Calculated properties

As measured, PoO2 (Fm-3m) has a formation enthalpy of -60 kcal/mol (298 K). PoO2 in Fm-3m was studied in r2SCAN+rVV10, where its enthalpy of formation equals -1.10 eV atom⁻¹. MgZn2N2 in Ibca, orthorhombic was studied in r2SCAN, where its enthalpy of formation equals -0.34 eV atom⁻¹. Within r2SCAN+rVV10, AuSbTe in C2/c is found to have an enthalpy of formation of -0.12 eV atom⁻¹. Within r2SCAN, Sc6ReO12 in R-3, rhombohedral is found to have an enthalpy of formation of -3.40 eV atom⁻¹. Within r2SCAN+U, Zn9Mn3(PO4)8 in P-1, triclinic is found to have an enthalpy of formation of -2.28 eV atom⁻¹. Experimentally, BaTe (Fm-3m) has a formation enthalpy of -266 kJ/mol, or -1.38 eV/atom (NaCl type (B1), 298 K). NaCl-type BaTe was studied in HSEsol, where its enthalpy of formation equals -2.05 eV atom⁻¹. Within r2SCAN, Zr4In5 in I4/mmm, tetragonal is found to have an enthalpy of formation of -0.36 eV atom⁻¹. Within PBEsol, Ti7Sn3H2 in Cmmm, orthorhombic is found to have an enthalpy of formation of -0.46 eV atom⁻¹. Within r2SCAN, CaAuO2 in C2/m, monoclinic is found to have an enthalpy of formation of -1.71 eV atom⁻¹. Within HSE06, Cu2Ga2TeSe3 in C2, monoclinic is found to have an enthalpy of formation of -0.57 eV atom⁻¹. Sr2Ag3In in Cm, monoclinic was studied in revTPSS, where its enthalpy of formation equals -0.25 eV atom⁻¹. Within r2SCAN+U, güggenite (Cu2MgO3) is found to have an enthalpy of formation of -1.54 eV atom⁻¹. Within r2SCAN, BaCoO2 in P3121 is found to have an enthalpy of formation of -2.00 eV atom⁻¹. Within r2SCAN+rVV10, Sr3Ga3Al in Imm2, orthorhombic is found to have an enthalpy of formation of -0.47 eV atom⁻¹. RaF2 in Fm-3m, cubic was studied in r2SCAN+rVV10, where its enthalpy of formation equals -4.11 eV atom⁻¹. Within PBEsol, Ca2PdGa7 in P-4m2 is found to have an enthalpy of formation of -0.49 eV atom⁻¹.